{"compound": "monoclinic Cl₃NbS", "space_group": "P2/c, no. 13", "method": "r2SCAN+rVV10", "average volume per atom [Å^3/atom]": 24.2}